At the MACE-MPA-0 (machine-learned potential) level, Co2Si3TiZr2 (#36) shows a bulk modulus of 165 GPa. At the PET-OMAD-S (machine-learned potential) level, Y8C2Se3S (C2/m) shows a bulk modulus of 67 GPa. At the r2SCAN+rVV10 level, HfS3TeW (#8) shows a bulk modulus of 37 GPa. According to DFT-PBEsol, TiV5 (#10) has a bulk modulus of 176 GPa.